First-principles data

* NiSi (nickel monosilicide) in Pnma, No. 62, freestanding (100) thin film (t = 0.77 nm), 12 atomic layers, both faces Si-terminated and cut 0.87 Å above the next Ni layer, 300 K, current along [001]: PBEsol on rescaled r2SCAN geometries (remark: not checked against measurements) Sharvin conductance per unit width 4.13 G₀/nm, ballistic conductance per unit cross-sectional area 0.418 ×10¹⁵ S/m², ratio of ballistic conductance per cross-sectional area to that of the bulk 0.818, σ/σ_bulk in the constant relaxation time approximation with τ = τ_bulk 0.311